{"compound": "HfFe5", "space_group": "F-43m", "system": "at 2.5 GPa", "method": "DFT-PBEsol", "lowest optical-branch frequency at the BZ center (negative for an imaginary mode) [1/cm]": 171.3}